Computed values

When Sc8As3PTe4 (R-3m) is calculated with DFT-r2SCAN, the CIE 1976 lightness is 64, the a* coordinate in CIELAB color space is 1, the b* value is 0.00 and the chroma C* is 1.